orthorhombic Mo3W4Ta [Cmmm] (+2% uniaxial deformation along [010]) was studied in PET-OMat-S (machine-learned potential), where its E_strain equals 5.821 meV per atom and its uniaxial stress (tension positive) equals 5.756 GPa.